Within GGA-PBEsol, Sc2InAl3Sb6 (space group Pm) is found to have a density of electronic states g(E) within roughly 0.4 eV on either side of the Fermi level of 0.430 states/eV per atom.
Within GGA-PBEsol, NiGaO<sub>3</sub> (space group No. 194) ((11-20) biaxial strain, ε = +1%) is found to have a lowest optical-branch frequency at the BZ center (negative for an imaginary mode) of 85.24 cm-1.